First-principles data

We ran r²SCAN on LuScMg4Rh4 (Cmmm, #65) and found that its magnetic moment is 0.00 Bohr magnetons per atom.
When MnPt3Se7 (P-3) is calculated with r2SCAN+rVV10, the magnetic moment is 0.00 Bohr magnetons per atom.
When CuS4O13 (P-1) is calculated with r2SCAN+U+rVV10 (remark: the magnetic order is undecided), the magnetic moment is 0.06 Bohr magnetons per atom.
When ScCuSb (P3m1) is calculated with r²SCAN, the magnetic moment is 0.00 Bohr magnetons per atom.
We ran r²SCAN on Ba3PtO4 (I4/mmm, #139) and found that its magnetic moment is 0.00 Bohr magnetons per atom.
We ran vdW-DF-cx on Hf2Pb2C (R-3m) and found that its magnetic moment is 0.00 Bohr magnetons per atom.
When Pt2Cd5 (Ibam, #72) is calculated with r²SCAN, the magnetic moment is 0.00 Bohr magnetons per atom.
When BaZn3O4 (P21/m) is calculated with r2SCAN+rVV10, the magnetic moment is 0.00 Bohr magnetons per atom.
When Ni12Cu2Al13Ge2 (P4/m, #83) is calculated with r²SCAN, the magnetic moment is 0.00 Bohr magnetons per atom.
We ran r2SCAN+rVV10 on K2Na4RaBa2O6 (P-3m1, #164) and found that its magnetic moment is 0.00 Bohr magnetons per atom.
When chalcopyrite CuAlTe2 is calculated with r2SCAN+rVV10, the magnetic moment is 0.00 Bohr magnetons per atom.
When BaPt2Zn2 (I4/mmm) is calculated with r²SCAN, the magnetic moment is 0.00 Bohr magnetons per atom.
When Sr5Cu12MnSi6Se24 (C2, #5) is calculated with r2SCANh (remark: the magnetic order is undecided), the magnetic moment is 0.10 Bohr magnetons per atom.
We ran r²SCAN on CsAl2Hf2F15 (C2, #5) and found that its magnetic moment is 0.00 Bohr magnetons per atom.
We ran r2SCAN+rVV10 on Ba3SiO (R-3, #148) (remark: the magnetic order is undecided) and found that its magnetic moment is 0.00 Bohr magnetons per atom.
We ran r²SCAN on CaBiZnVO6 (Pnma, #62) and found that its magnetic moment is 0.00 Bohr magnetons per atom.
We ran r2SCAN+rVV10 on GeSiS3 (Pc, #7) and found that its magnetic moment is 0.00 Bohr magnetons per atom.
We ran r²SCAN on Mn3Sb (P63/mmc) and found that its magnetic moment is 0.00 Bohr magnetons per atom.
When ZrTi5N4 (C2/m) is calculated with r²SCAN, the magnetic moment is 0.00 Bohr magnetons per atom.
When AlSiTe3 (P-31m, #162) is calculated with r2SCAN+rVV10, the magnetic moment is 0.00 Bohr magnetons per atom.
When Tm2O2S (P-3m1) is calculated with r2SCAN+rVV10 (remark: 4f moments left out), the magnetic moment is 0.00 Bohr magnetons per atom.
We ran r²SCAN on AlSi29C29N (Cm) and found that its magnetic moment is 0.00 Bohr magnetons per atom.
When Rb3Bi7O9Te3 (P6_3, #173) is calculated with r²SCAN, the magnetic moment is 0.00 Bohr magnetons per atom.
We ran r2SCAN+rVV10 on In6As2Se5S (Cm, #8) and found that its magnetic moment is 0.00 Bohr magnetons per atom.
We ran r²SCAN on ScCo2RuB2 (Cmmm) and found that its magnetic moment is 0.00 Bohr magnetons per atom.
When LiAlSi2N4 (Pbca, #61) is calculated with r²SCAN, the magnetic moment is 0.00 Bohr magnetons per atom.
We ran r²SCAN on Ti6RhGa (Pmna) (remark: the magnetic order is undecided) and found that its magnetic moment is 0.09 Bohr magnetons per atom.
We ran r²SCAN on NaAl3Si2F18 (P-3m1) and found that its magnetic moment is 0.00 Bohr magnetons per atom.
We ran r2SCAN+D4 on Sb3AsTe2 (P3m1, #156) and found that its magnetic moment is 0.00 Bohr magnetons per atom.
When Bi3Rh3O11 (Pn-3, #201) is calculated with r²SCAN (remark: the magnetic order is undecided), the magnetic moment is 0.00 Bohr magnetons per atom.
We ran HSE06 on Sc2O3 (R-3c, #167) and found that its magnetic moment is 0.00 Bohr magnetons per atom.
We ran HSE06 on KNaMgGeO4 (I-4, #82) and found that its magnetic moment is 0.00 Bohr magnetons per atom.